Calculated properties

- KBiSe<sub>2</sub> [R3m], at 4.5 GPa: DFT (PBEsol) minimum optical phonon frequency ω<sub>min</sub> at the Γ point (imaginary modes negative) 83.23 cm^-1, mean high-frequency relative permittivity 9.437, polarization-averaged long-wavelength refractive index 3.072
- Hf2Nb2C3N [Pmmm]: PET-OMat-S (machine-learned potential) minimum optical phonon frequency ω<sub>min</sub> at the Γ point (imaginary modes negative) 120.0 cm^-1
- CuSO<sub>4</sub> [I-4]: DFT (PBEsol) (remark: doubtful: the cells may be in different spin or electronic states, so their differences needn't come from the stated change) minimum optical phonon frequency ω<sub>min</sub> at the Γ point (imaginary modes negative) 116.3 cm^-1
- Sc<sub>2</sub>RuPt [P4/mmm]: vdW-DF3-opt1 minimum optical phonon frequency ω<sub>min</sub> at the Γ point (imaginary modes negative) 124.5 cm^-1
- C<sub>2</sub>HgN<sub>2</sub> [I-42d], at 1.5 GPa: r2SCAN+D3(BJ) minimum optical phonon frequency ω<sub>min</sub> at the Γ point (imaginary modes negative) 40.18 cm^-1
- Sr2CdI6 [P-31m]: rVV10 minimum optical phonon frequency ω<sub>min</sub> at the Γ point (imaginary modes negative) 12.82 cm^-1
- Sr<sub>6</sub>AsN [C2/m]: DFT (PBEsol) minimum optical phonon frequency ω<sub>min</sub> at the Γ point (imaginary modes negative) 52.18 cm^-1
- Sr5CaMg2Ag4 [I4/mmm]: r2SCAN meta-GGA minimum optical phonon frequency ω<sub>min</sub> at the Γ point (imaginary modes negative) 38.24 cm^-1
- MgLa2Y [P4mm], -1.6% biaxial strain in the (001) plane: HSE06 hybrid DFT minimum optical phonon frequency ω<sub>min</sub> at the Γ point (imaginary modes negative) 65.57 cm^-1
- Pb2SSe [I41/amd], at 2 GPa: WC minimum optical phonon frequency ω<sub>min</sub> at the Γ point (imaginary modes negative) 37.01 cm^-1
- SrCa<sub>2</sub>LaNi [P4/mmm], -0.75% biaxial strain in the (100) plane: HSE06 hybrid DFT minimum optical phonon frequency ω<sub>min</sub> at the Γ point (imaginary modes negative) 56.15 cm^-1
- Zr<sub>3</sub>N<sub>2</sub> [R-3m], +2.4% uniaxial strain along [1-100]: DFT (PBEsol) minimum optical phonon frequency ω<sub>min</sub> at the Γ point (imaginary modes negative) 90.49 cm^-1